A freestanding 0.48-nm-thick (111)-oriented thin film of elemental tantalum in Im-3m (5 atomic layers, 300 K, current along [1-21]) was studied in PBEsol on rescaled r2SCAN geometries (remark: not checked against measurements; functionals differ widely on its moments), where its ballistic-limit G/W equals 5.14 G₀/nm, its area-specific ballistic conductance G_bal/A equals 0.840 ×10¹⁵ S/m², its bulk-normalized ballistic conductance per area equals 0.465 and its conductivity ratio σ/σ_bulk assuming equal, constant relaxation times equals 0.271.
Within RPBE on rescaled r2SCAN geometries, a freestanding 0.22-nm-thick (111)-oriented thin film of elemental rhodium in Fm-3m (1 atomic layer, 300 K, current along [1-21]) (remark: not checked against measurements) is found to have a ballistic-limit G/W of 9.19 G₀/nm, an area-specific ballistic conductance G_bal/A of 3.20 ×10¹⁵ S/m², a bulk-normalized ballistic conductance per area of 1.42, a conductivity ratio σ/σ_bulk assuming equal, constant relaxation times of 1.50 and a majority-spin fraction of the ballistic conductance of 31 %.
Within PBEsol + non-self-consistent spin-orbit coupling on rescaled r2SCAN geometries, a freestanding 0.94-nm-thick (110)-oriented thin film of columbium in Im-3m (4 atomic layers, 300 K, current along [001]) (remark: not checked against measurements) is found to have a width-normalised ballistic conductance for a chemical potential shift of -0.2 eV of 21.4 G₀/nm, a width-normalised ballistic conductance for a chemical potential shift of -0.1 eV of 21.3 G₀/nm, a width-normalised ballistic conductance for a chemical potential shift of +0.1 eV of 19.0 G₀/nm and a width-normalised ballistic conductance for a chemical potential shift of +0.2 eV of 17.6 G₀/nm.
Within RPBE on rescaled PBEsol geometries, a free-standing 2.94 nm thick (100) film of Pt in Fm-3m (15 atomic layers, 300 K, current along [011]) (remark: not checked against measurements) is found to have a ballistic-limit G/W of 62.7 G₀/nm, an area-specific ballistic conductance G_bal/A of 1.62 ×10¹⁵ S/m², a bulk-normalized ballistic conductance per area of 0.807 and a conductivity ratio σ/σ_bulk assuming equal, constant relaxation times of 0.632.
Within RPBE on rescaled r2SCAN geometries, a free-standing 1.75 nm thick (110) film of Au in Fm-3m (12 atomic layers, 300 K, current along [001]) (remark: not checked against measurements) is found to have a width-normalised ballistic conductance for a chemical potential shift of -0.2 eV of 15.9 G₀/nm, a width-normalised ballistic conductance for a chemical potential shift of -0.1 eV of 16.0 G₀/nm, a width-normalised ballistic conductance for a chemical potential shift of +0.1 eV of 16.5 G₀/nm and a width-normalised ballistic conductance for a chemical potential shift of +0.2 eV of 16.7 G₀/nm.
Within RPBE on rescaled r2SCAN geometries, a freestanding 0.47-nm-thick (111)-oriented thin film of metallic silver in Fm-3m (2 atomic layers, 300 K, current along [1-21]) (remark: not checked against measurements) is found to have a ballistic-limit G/W of 5.57 G₀/nm, an area-specific ballistic conductance G_bal/A of 0.888 ×10¹⁵ S/m², a bulk-normalized ballistic conductance per area of 1.07 and a conductivity ratio σ/σ_bulk assuming equal, constant relaxation times of 1.04.
Within RPBE on rescaled r2SCAN geometries, a freestanding 1.24-nm-thick (111)-oriented thin film of nickel disilicide in Fm-3m (12 atomic layers, both faces Si-terminated and cut 0.78 Å above the next Ni layer, with 8 F atoms/nm² adsorbed in an ordered layer on the top face, 300 K, current along [10-1]) (remark: not checked against measurements) is found to have a ballistic-limit G/W of 7.13 G₀/nm, an area-specific ballistic conductance G_bal/A of 0.437 ×10¹⁵ S/m², a bulk-normalized ballistic conductance per area of 0.734, a conductivity ratio σ/σ_bulk assuming equal, constant relaxation times of 0.622 and a G_bal/G_bal,clean along the same crystal direction of 0.810.
Within r2SCAN meta-GGA, a freestanding 1.06-nm-thick (100)-oriented thin film of titanium(III) nitride in Fm-3m (5 atomic layers, 300 K, current along [001]) (remark: not checked against measurements) is found to have a width-normalised ballistic conductance for a chemical potential shift of -0.2 eV of 15.2 G₀/nm, a width-normalised ballistic conductance for a chemical potential shift of -0.1 eV of 15.7 G₀/nm, a width-normalised ballistic conductance for a chemical potential shift of +0.1 eV of 16.4 G₀/nm and a width-normalised ballistic conductance for a chemical potential shift of +0.2 eV of 16.3 G₀/nm.
A freestanding 1.84-nm-thick (010)-oriented thin film of nickel monosilicide in Pnma (11 atomic layers, with 3.5 N atoms/nm² adsorbed in an ordered layer on the top face, 300 K, current along [100]) was studied in PBEsol on rescaled r2SCAN geometries (remark: not checked against measurements), where its width-normalised ballistic conductance for a chemical potential shift of -0.2 eV equals 11.3 G₀/nm, its width-normalised ballistic conductance for a chemical potential shift of -0.1 eV equals 11.2 G₀/nm, its width-normalised ballistic conductance for a chemical potential shift of +0.1 eV equals 12.1 G₀/nm and its width-normalised ballistic conductance for a chemical potential shift of +0.2 eV equals 12.8 G₀/nm.
A freestanding 1.21-nm-thick (110)-oriented thin film of nickel monoaluminide in Pm-3m (6 atomic layers, with 8.6 N atoms/nm² adsorbed in an ordered layer on the top face, 300 K, current along [1-10]) was studied in PBEsol on rescaled r2SCAN geometries (remark: not checked against measurements), where its ballistic-limit G/W equals 8.32 G₀/nm, its area-specific ballistic conductance G_bal/A equals 0.531 ×10¹⁵ S/m², its bulk-normalized ballistic conductance per area equals 0.515, its conductivity ratio σ/σ_bulk assuming equal, constant relaxation times equals 0.276 and its G_bal/G_bal,clean along the same crystal direction equals 0.596.
A free-standing 0.61 nm thick (100) film of Al3Sc in Pm-3m (3 atomic layers, both faces Al-terminated, with 6 F atoms/nm² adsorbed in an ordered layer on the top face, 300 K, current along [010]) was studied in RPBE on rescaled r2SCAN geometries (remark: not checked against measurements), where its width-normalised ballistic conductance for a chemical potential shift of -0.2 eV equals 5.05 G₀/nm, its width-normalised ballistic conductance for a chemical potential shift of -0.1 eV equals 5.06 G₀/nm, its width-normalised ballistic conductance for a chemical potential shift of +0.1 eV equals 5.54 G₀/nm and its width-normalised ballistic conductance for a chemical potential shift of +0.2 eV equals 5.24 G₀/nm.
A free-standing 0.66 nm thick (0001) film of NbSi2 in P6222 (3 atomic layers, 300 K, current along [10-10]) was studied in PBEsol on rescaled r2SCAN geometries (remark: not checked against measurements), where its ballistic-limit G/W equals 5.06 G₀/nm, its area-specific ballistic conductance G_bal/A equals 0.597 ×10¹⁵ S/m², its bulk-normalized ballistic conductance per area equals 1.71 and its conductivity ratio σ/σ_bulk assuming equal, constant relaxation times equals 1.48.
A freestanding 0.45-nm-thick (110)-oriented thin film of moly disilicide in I4/mmm (2 atomic layers, 300 K, current along [1-1-1]) was studied in PBEsol on rescaled r2SCAN geometries (remark: not checked against measurements), where its ballistic-limit G/W equals 4.46 G₀/nm, its area-specific ballistic conductance G_bal/A equals 0.765 ×10¹⁵ S/m², its bulk-normalized ballistic conductance per area equals 4.92 and its conductivity ratio σ/σ_bulk assuming equal, constant relaxation times equals 3.05.
A freestanding 0.84-nm-thick (10-10)-oriented thin film of molybdenum monophosphide in P-6m2 (6 atomic layers, unlike faces with the top one P-terminated, with 9.7 H atoms/nm² adsorbed in an ordered layer on the top face, 300 K, current along [0001]) was studied in PBEsol on rescaled r2SCAN geometries (remark: not checked against measurements), where its width-normalised ballistic conductance for a chemical potential shift of -0.2 eV equals 6.96 G₀/nm, its width-normalised ballistic conductance for a chemical potential shift of -0.1 eV equals 8.11 G₀/nm, its width-normalised ballistic conductance for a chemical potential shift of +0.1 eV equals 7.29 G₀/nm and its width-normalised ballistic conductance for a chemical potential shift of +0.2 eV equals 6.12 G₀/nm.
A freestanding 2.4-nm-thick (110)-oriented thin film of cobalt monoaluminide in Pm-3m (12 atomic layers, 300 K, current along [1-10]) was studied in r2SCAN on rescaled PBEsol geometries (remark: not checked against measurements), where its width-normalised ballistic conductance for a chemical potential shift of -0.2 eV equals 12.1 G₀/nm, its width-normalised ballistic conductance for a chemical potential shift of -0.1 eV equals 11.5 G₀/nm, its width-normalised ballistic conductance for a chemical potential shift of +0.1 eV equals 10.9 G₀/nm and its width-normalised ballistic conductance for a chemical potential shift of +0.2 eV equals 13.8 G₀/nm.
A freestanding 1.19-nm-thick (001)-oriented thin film of platinum monosilicide in Pnma (16 atomic layers, both faces Si-terminated and cut 0.66 Å above the next Pt layer, 300 K, current along [100]) was studied in RPBE on rescaled r2SCAN geometries (remark: not checked against measurements), where its ballistic-limit G/W equals 4.21 G₀/nm, its area-specific ballistic conductance G_bal/A equals 0.271 ×10¹⁵ S/m², its bulk-normalized ballistic conductance per area equals 0.625 and its conductivity ratio σ/σ_bulk assuming equal, constant relaxation times equals 0.448.
Within PBEsol on rescaled r2SCAN geometries, a free-standing 1.88 nm thick (10-10) film of Ru in P63/mmc (16 atomic layers, both faces Ru-terminated and cut 0.78 Å above the next layer, 300 K, current along [1-210]) (remark: not checked against measurements; functionals differ widely on its moments) is found to have a ballistic-limit G/W of 31.5 G₀/nm, an area-specific ballistic conductance G_bal/A of 1.31 ×10¹⁵ S/m², a bulk-normalized ballistic conductance per area of 0.890, a conductivity ratio σ/σ_bulk assuming equal, constant relaxation times of 0.678 and a majority-spin fraction of the ballistic conductance of 50 %.
Within RPBE on rescaled r2SCAN geometries, a freestanding 1.1-nm-thick (11-20)-oriented thin film of osmium in P6₃/mmc (8 atomic layers, 300 K, current along [0001]) (remark: not checked against measurements; the relaxation wasn't fully converged; functionals differ widely on its moments) is found to have a ballistic-limit G/W of 15.4 G₀/nm, an area-specific ballistic conductance G_bal/A of 1.08 ×10¹⁵ S/m², a bulk-normalized ballistic conductance per area of 0.761 and a conductivity ratio σ/σ_bulk assuming equal, constant relaxation times of 0.362.
A freestanding 0.31-nm-thick (010)-oriented thin film of rhodium monosilicide in Pnma (2 atomic layers, 300 K, current along [001]) was studied in PBEsol + non-self-consistent spin-orbit coupling on rescaled r2SCAN geometries (remark: not checked against measurements; very sensitive to the Fermi level), where its ballistic-limit G/W equals 2.12 G₀/nm, its area-specific ballistic conductance G_bal/A equals 0.534 ×10¹⁵ S/m², its bulk-normalized ballistic conductance per area equals 2.27 and its conductivity ratio σ/σ_bulk assuming equal, constant relaxation times equals 2.28.
A freestanding 1.37-nm-thick (100)-oriented thin film of zirconium(III) nitride in Fm-3m (6 atomic layers, 300 K, current along [001]) was studied in PBEsol on rescaled r2SCAN geometries (remark: not checked against measurements), where its width-normalised ballistic conductance for a chemical potential shift of -0.2 eV equals 15.5 G₀/nm, its width-normalised ballistic conductance for a chemical potential shift of -0.1 eV equals 15.4 G₀/nm, its width-normalised ballistic conductance for a chemical potential shift of +0.1 eV equals 15.5 G₀/nm and its width-normalised ballistic conductance for a chemical potential shift of +0.2 eV equals 16.3 G₀/nm.
Within PBEsol on rescaled r2SCAN geometries, a freestanding 3.04-nm-thick (100)-oriented thin film of copper in Fm-3m (17 atomic layers, 300 K, current along [011]) (remark: not checked against measurements) is found to have a width-normalised ballistic conductance for a chemical potential shift of -0.2 eV of 43.9 G₀/nm, a width-normalised ballistic conductance for a chemical potential shift of -0.1 eV of 45.1 G₀/nm, a width-normalised ballistic conductance for a chemical potential shift of +0.1 eV of 46.8 G₀/nm and a width-normalised ballistic conductance for a chemical potential shift of +0.2 eV of 47.0 G₀/nm.
Within PBEsol on rescaled r2SCAN geometries, a freestanding 0.61-nm-thick (111)-oriented thin film of cobalt disilicide in Fm-3m (6 atomic layers, both faces Si-terminated and cut 0.77 Å above the next Co layer, with 8.2 Cl atoms/nm² adsorbed in an ordered layer on the top face, 300 K, current along [10-1]) (remark: not checked against measurements) is found to have a width-normalised ballistic conductance for a chemical potential shift of -0.2 eV of 5.21 G₀/nm, a width-normalised ballistic conductance for a chemical potential shift of -0.1 eV of 4.66 G₀/nm, a width-normalised ballistic conductance for a chemical potential shift of +0.1 eV of 3.43 G₀/nm and a width-normalised ballistic conductance for a chemical potential shift of +0.2 eV of 3.25 G₀/nm.
A freestanding 0.99-nm-thick (0001)-oriented thin film of cobalt metal in P6₃/mmc (5 atomic layers, 300 K, current along [11-20]) was studied in RPBE on rescaled PBEsol geometries (remark: not checked against measurements; a lower magnetic state may have been missed), where its ballistic-limit G/W equals 16.2 G₀/nm, its area-specific ballistic conductance G_bal/A equals 1.24 ×10¹⁵ S/m², its bulk-normalized ballistic conductance per area equals 1.16, its conductivity ratio σ/σ_bulk assuming equal, constant relaxation times equals 1.18 and its majority-spin fraction of the ballistic conductance equals 42 %.
A freestanding 0.65-nm-thick (112)-oriented thin film of tantalum monophosphide in I4₁md (6 atomic layers, unlike faces with the top one Ta-terminated, 300 K, current along [11-1]) was studied in RPBE on rescaled r2SCAN geometries (remark: not checked against measurements; functionals differ widely on its moments), where its ballistic-limit G/W equals 2.76 G₀/nm, its area-specific ballistic conductance G_bal/A equals 0.325 ×10¹⁵ S/m², its bulk-normalized ballistic conductance per area equals 10.5, its conductivity ratio σ/σ_bulk assuming equal, constant relaxation times equals 4.93 and its majority-spin fraction of the ballistic conductance equals 53 %.
A free-standing 0.63 nm thick (001) film of IrSi in Pnma (8 atomic layers, both faces Si-terminated and cut 0.89 Å above the next Ir layer, 300 K, current along [100]) was studied in RPBE on rescaled r2SCAN geometries (remark: not checked against measurements), where its width-normalised ballistic conductance for a chemical potential shift of -0.2 eV equals 3.55 G₀/nm, its width-normalised ballistic conductance for a chemical potential shift of -0.1 eV equals 2.15 G₀/nm, its width-normalised ballistic conductance for a chemical potential shift of +0.1 eV equals 1.81 G₀/nm and its width-normalised ballistic conductance for a chemical potential shift of +0.2 eV equals 1.67 G₀/nm.
A freestanding 0.72-nm-thick (0001)-oriented thin film of tantalum(III) nitride in P-6m2 (5 atomic layers, both faces Ta-terminated, with 6.7 N atoms/nm² adsorbed in an ordered layer on the top face, 300 K, current along [11-20]) was studied in RPBE on rescaled r2SCAN geometries (remark: not checked against measurements), where its width-normalised ballistic conductance for a chemical potential shift of -0.2 eV equals 7.76 G₀/nm, its width-normalised ballistic conductance for a chemical potential shift of -0.1 eV equals 7.67 G₀/nm, its width-normalised ballistic conductance for a chemical potential shift of +0.1 eV equals 6.65 G₀/nm and its width-normalised ballistic conductance for a chemical potential shift of +0.2 eV equals 6.45 G₀/nm.
A freestanding 1.12-nm-thick (112)-oriented thin film of tantalum monoarsenide in I4₁md (10 atomic layers, unlike faces with the top one Ta-terminated, 300 K, current along [11-1]) was studied in r2SCAN meta-GGA (remark: not checked against measurements; magnetic here, unlike the bulk, perhaps spuriously; functionals differ widely on its moments; very sensitive to the Fermi level), where its width-normalised ballistic conductance for a chemical potential shift of -0.2 eV equals 1.09 G₀/nm, its width-normalised ballistic conductance for a chemical potential shift of -0.1 eV equals 0.834 G₀/nm, its width-normalised ballistic conductance for a chemical potential shift of +0.1 eV equals 2.19 G₀/nm and its width-normalised ballistic conductance for a chemical potential shift of +0.2 eV equals 3.73 G₀/nm.
Within RPBE on rescaled r2SCAN geometries, a freestanding 0.59-nm-thick (001)-oriented thin film of niobium monoarsenide in I4₁md (4 atomic layers, unlike faces with the top one Nb-terminated, with 8.3 Cl atoms/nm² adsorbed in an ordered layer on the top face, 300 K, current along the less conductive in-plane <100> axis) (remark: not checked against measurements) is found to have a width-normalised ballistic conductance for a chemical potential shift of -0.2 eV of 3.15 G₀/nm, a width-normalised ballistic conductance for a chemical potential shift of -0.1 eV of 2.42 G₀/nm, a width-normalised ballistic conductance for a chemical potential shift of +0.1 eV of 2.03 G₀/nm and a width-normalised ballistic conductance for a chemical potential shift of +0.2 eV of 1.95 G₀/nm.
A freestanding 4.97-nm-thick (0001)-oriented thin film of tungsten monocarbide in P-6m2 (35 atomic layers, both faces W-terminated, 300 K, current along [11-20]) was studied in PBEsol on rescaled r2SCAN geometries (remark: not checked against measurements), where its width-normalised ballistic conductance for a chemical potential shift of -0.2 eV equals 26.4 G₀/nm, its width-normalised ballistic conductance for a chemical potential shift of -0.1 eV equals 23.8 G₀/nm, its width-normalised ballistic conductance for a chemical potential shift of +0.1 eV equals 18.4 G₀/nm and its width-normalised ballistic conductance for a chemical potential shift of +0.2 eV equals 16.3 G₀/nm.
Within r2SCAN meta-GGA, a freestanding 0.69-nm-thick (112)-oriented thin film of titanium trialuminide in I4/mmm (D022 structure, 3 atomic layers, 300 K, current along [1-10]) (remark: not checked against measurements; magnetic here, unlike the bulk, perhaps spuriously; functionals differ widely on its moments) is found to have a ballistic-limit G/W of 3.01 G₀/nm, an area-specific ballistic conductance G_bal/A of 0.341 ×10¹⁵ S/m², a bulk-normalized ballistic conductance per area of 0.690, a conductivity ratio σ/σ_bulk assuming equal, constant relaxation times of 0.412 and a majority-spin fraction of the ballistic conductance of 34 %.
A free-standing 0.91 nm thick (111) film of Mo in Im-3m (10 atomic layers, 300 K, current along [1-21]) was studied in PBEsol + non-self-consistent spin-orbit coupling on rescaled r2SCAN geometries (remark: not checked against measurements), where its width-normalised ballistic conductance for a chemical potential shift of -0.2 eV equals 8.18 G₀/nm, its width-normalised ballistic conductance for a chemical potential shift of -0.1 eV equals 7.35 G₀/nm, its width-normalised ballistic conductance for a chemical potential shift of +0.1 eV equals 6.74 G₀/nm and its width-normalised ballistic conductance for a chemical potential shift of +0.2 eV equals 5.70 G₀/nm.
A free-standing 1.03 nm thick (110) film of PtAl in P213 (18 atomic layers, both faces Al-terminated and cut 0.65 Å above the next Al/Pt layer, 300 K, current along [1-10]) was studied in PBEsol + non-self-consistent spin-orbit coupling on rescaled r2SCAN geometries (remark: not checked against measurements), where its ballistic-limit G/W equals 5.00 G₀/nm, its area-specific ballistic conductance G_bal/A equals 0.375 ×10¹⁵ S/m², its bulk-normalized ballistic conductance per area equals 1.88 and its conductivity ratio σ/σ_bulk assuming equal, constant relaxation times equals 1.63.